First-principles data

Sn2InSbTe5 (space group P21), sheet, 2 layers
functional: r2SCAN
valence band maximum below the vacuum level: 4.6 eV

CuPtBa2Sb2 (space group No. 187), neutral missing Sb atom (V_{Sb}) (next to 3 Cu), 24-atom cell
functional: OFR2
N(E) within ~0.4 eV of E_F: 0.330 states/eV per atom

Zn2In2S5 (space group R3m), sheet, 2 layers
functional: vdW-DF-cx
remark: doubtful
vacuum work function: 3.8 eV

Al3GaP2As2 (space group No. 115), neutral missing Al atom (V_{Al}) (next to 2 As and 2 P), 32-atom cell
functional: HSE06
calculated largest eigenvalue gap in the neighborhood of the Fermi level: 1.500 eV
calculated HOMO-LUMO energy gap ΔE_HL: 0.000 eV